Calculated properties

DFT (LDA) run on WMoO6 [P4cc], -2.25% biaxial strain in the (001) plane finished: calculated band gap = 0.9 eV
DFT (r2SCAN) run on zinc-blende CdTe [F-43m], +2.4% uniaxial strain along [110] finished: hole mass (harmonic mean over directions) = 0.233 m_e, energy relative to the unstrained cell = 2.285 meV/atom, uniaxial stress, positive in tension = 0.922 GPa; vs experimental value: unstrained CdTe (F-43m): hole mass = 0.72 m_e
MEAM (force field) run on 4H-SiC [P63mc], started as P63mc finished: energy relative to the Cm structure = -158.5 meV/atom
DFT (LDA) run on α-molybdenum monoboride, -1.2% biaxial strain in the (110) plane finished: density of states within about 0.2 eV of the Fermi level = 0.313 states/eV per atom, energy relative to the unstrained cell = 7.170 meV/atom, mean in-plane stress, positive in tension = -9.511 GPa
HSE06@PBE run on SnSeS, freestanding sheet, +3% biaxial strain in its plane finished: calculated band gap = 1.7 eV
GW (G0W0 from PBE) run on YAlO3 [P3m1, No. 156], -1% biaxial strain in the (0001) plane finished: calculated band gap = 4.6 eV
LDA (VWN) run on Pb3Se2Te [P-3m1, No. 164] finished: calculated smallest direct gap = 0.320 eV
DFT-PBE run on In4AlN3P2 [R3m] finished: energy of formation = 0.0 eV/atom
DFT-PBE run on NbRuSr2O6 [I4/m, No. 87], +1.5% biaxial strain in the (001) plane finished: volume = 13 Å³/atom
DFT-PBE run on AlGa5N6 [Cm, No. 8], +1.5% biaxial strain in the (100) plane finished: longest distance from Al to its first shell of neighbours = 1.935 Å, strain normal to the (100) plane = -0.854 %
DFT-PBE run on B2NP [R3m], +1% biaxial strain in the (0001) plane finished: lattice constant a = 2.943 Å, lattice constant c = 14.44 Å, density = 3.063 g/cm³, mean distance to the nearest neighbour = 1.701 Å, shortest distance from N to its first shell of neighbours = 1.585 Å, longest distance from N to its first shell of neighbours = 1.770 Å
PBE0@PBE run on hafnium(IV) silicate (HfSiO4) [Pmma, No. 51] finished: calculated band gap = 6.7 eV; vs experimental value: HfSiO4 (amorphous): band gap = 6.0 eV